At the HSE06 hybrid DFT level, ordered MgMnSi$_{0.75}$Ge$_{0.25}$ (I4mm) (remark: not the ground state) shows a net magnetic moment μ of 1.36 μB per atom.

Measurements on Ca2SnO4 (Pbam) find a band gap of 5.05 eV. At the GW (G0W0 from r²SCAN) level, calcium orthostannate (Pnma) shows a theoretical minimum vertical band gap of 4.606 eV.

At the DFT-LDA level, MgCdZn$_4$Se$_2$Te$_4$ (C222) shows an average volume per atom of 27.4 Å^3/atom.

At the DFT (PBEsol) level, ordered Mg$_{0.25}$Zn$_{0.75}$O (Amm2) (remark: without LO-TO splitting) shows a highest phonon wavenumber at q = 0 (without LO–TO splitting) of 576 cm^-1.

At the r2SCAN meta-GGA level, ordered Mg$_{0.75}$Hg$_{0.25}$O (C2/m) shows a hole effective mass (harmonic mean over directions) of 1.224 mₑ.

At the AM05 level, Fr$_2$AuCl$_5$ (P4/mmm) (remark: doubtful: it relaxed to a cell whose proportions differ from the given one's by over 8%) shows an E$_f$ of -1.10 eV atom⁻¹.

At the DFT (PBEsol) level, HfSnO$_4$ (I$\bar{4}$m2) shows a static ε$_r$ of 10.6.

According to EAM (force field), PdAg8 (I4/mmm) (remark: without LO-TO splitting) has a highest phonon wavenumber at q = 0 (without LO–TO splitting) of 158 cm^-1.